Xe (space group P63/mmc) by DFT-LDA (remark: without LO-TO splitting) => highest zone-center phonon frequency 52 cm⁻¹
HfMo2Se8 (space group P-3m1) by HSE03+SOC => calculated smallest direct gap 0.669 eV, hole mass (harmonic mean over directions) 0.487 m_e